DFT results

| Crystal | Space group | Functional | Result | experimental value |
|---|---|---|---|---|
| Cu16In7BO32 | #5 | r2SCAN+U | theoretical density 6.80 g cm⁻³; E_compound − E_competing phases 114 meV atom⁻¹ | - |
| rock-salt VH | Fm-3m | r2SCAN meta-GGA | theoretical density 5.72 g cm⁻³; E_compound − E_competing phases 84 meV atom⁻¹; crystal binding energy relative to isolated atoms 3.70 eV per atom; N(EF) 0.78 per eV per atom | VH (phase not stated): density 5.4 g/cm³ |
| SrLaZnRuO6 | Pc | r2SCAN meta-GGA | theoretical density 6.56 g cm⁻³; E_compound − E_competing phases -12 meV atom⁻¹; crystal binding energy relative to isolated atoms 5.44 eV per atom | - |
| zinc manganese tin oxide (ZnMnSnO4) | #91 | r2SCAN+U | theoretical density 5.97 g cm⁻³; E_compound − E_competing phases 11 meV atom⁻¹ | - |
| HfN (hafnium nitride) | #194 | r2SCAN meta-GGA | theoretical density 13.55 g cm⁻³; crystal binding energy relative to isolated atoms 7.34 eV per atom; N(EF) 0.167 per eV per atom | HfN (Fm-3m): cohesive energy 371 kcal/mol; HfN (cubic, Fm-3m): density 13.8 g/cm³ (298 K) |
| gadolinium silver selenide (GdAg3Se3) | #148 | r2SCAN meta-GGA | theoretical density 7.09 g cm⁻³; E_compound − E_competing phases 15 meV atom⁻¹; crystal binding energy relative to isolated atoms 3.73 eV per atom | - |
| ordered ZnTe0.75Se0.25 | #215 | r2SCAN+rVV10 | theoretical density 5.63 g cm⁻³; E_compound − E_competing phases 18 meV atom⁻¹; crystal binding energy relative to isolated atoms 2.71 eV per atom | - |
| potassium strontium tin telluride (K2SrSnTe4) | #121 | r2SCAN+rVV10 | theoretical density 4.60 g cm⁻³; E_compound − E_competing phases 25 meV atom⁻¹; crystal binding energy relative to isolated atoms 3.25 eV per atom | - |
| chalcopyrite CuBS2 | - | GGA-PBEsol | theoretical density 4.18 g cm⁻³; E_compound − E_competing phases -25 meV atom⁻¹ | - |
| Ba2SiSe4 | #11 | r2SCAN meta-GGA | theoretical density 4.76 g cm⁻³; E_compound − E_competing phases -81 meV atom⁻¹; crystal binding energy relative to isolated atoms 4.40 eV per atom | density 4.9 g/cm³ (monoclinic, calculated from X-ray cell) |
| Sr2ZnTeO6 | #12 | r2SCAN meta-GGA | theoretical density 6.14 g cm⁻³; E_compound − E_competing phases 6 meV atom⁻¹; crystal binding energy relative to isolated atoms 4.66 eV per atom | - |
| KNa2CrO4 | I-42m | r2SCAN+U | theoretical density 2.83 g cm⁻³; E_compound − E_competing phases 2 meV atom⁻¹ | - |